Computed values

Formula & Symmetry & Functional & Remark & Structural energy difference relative to the P21/c form [meV/atom] \\
\hline
cubic hafnium(IV) oxide & No. 225 & revPBE & doubtful: it includes the strain energy of another functional's geometry & 89.75 \\